## Zr3NbFe2 (space group P4/mmm, no. 123)
r2SCAN results
bulk modulus K: 148 GPa

## Au3Pd (space group I4/mmm, no. 139)
r2SCAN results
bulk modulus K: 161 GPa

## In3AlNP3 (space group P3m1)
r2SCAN results
bulk modulus K: 82 GPa

## WTiPt2 (space group Cmmm, no. 65)
SevenNet-l3i5 (machine-learned potential) results
bulk modulus K: 260 GPa

## Pb2GeI6 (space group R-3m, no. 166)
r²SCAN+rVV10 results
bulk modulus K: 15 GPa

## MgCdS2 (space group Amm2, no. 38)
HSE06 results
bulk modulus K: 30 GPa

## La3Ru2Sn3 (space group C2/m)
PET-OMat-S (machine-learned potential) results
bulk modulus K: 66 GPa

## Cd2HgSe2Te (space group Cm, no. 8)
PET-OMat-S (machine-learned potential) results
bulk modulus K: 39 GPa

## BeHgSnSe4 (space group I-4, no. 82)
r2SCAN results
bulk modulus K: 40 GPa

## Ru2CoPt4Ti (space group P4/mmm, no. 123)
PET-OMat-S (machine-learned potential) results
remark: not the ground state
bulk modulus K: 231 GPa

## Y4HfNi5 (space group P4/mmm, no. 123)
MACE-MPA-0 (machine-learned potential) results
bulk modulus K: 84 GPa

## Mg4IrPtIn2 (space group P-6m2, no. 187)
PBEsol results
bulk modulus K: 92 GPa